Computed values

HCHO on the mixed cobalt/silicon-terminated CoSi₂ (110) surface by rev-vdW-DF2 -> shortest interfacial C–Si bond, adsorbate C to surface Si 1.94 Å, shortest interfacial O–Si bond, adsorbate O to surface Si 1.68 Å, d_C–H of the adsorbed species 1.10 Å, d_C–O of the adsorbed species 1.43 Å